Calculated properties

ScMgZn10 [Pmmm]; r2SCAN; bulk modulus B 87 GPa
BeCdSn2P4 [I-4]; r2SCAN; bulk modulus B 72 GPa
Ba4SnSb [I41/amd]; r2SCAN; bulk modulus B 23 GPa
pyrochlore In2Ge2O7; r2SCAN; bulk modulus B 229 GPa
CsRb2SiF7 [P4/mbm]; r2SCAN; bulk modulus B 31 GPa
Ba2Bi2O2Te3 [C2/m]; r2SCAN+rVV10; bulk modulus B 37 GPa
C32H30Si2 [P-1]; r2SCAN+rVV10; bulk modulus B 9 GPa
Pt2ZnSi2 [C2/m]; r2SCAN; bulk modulus B 160 GPa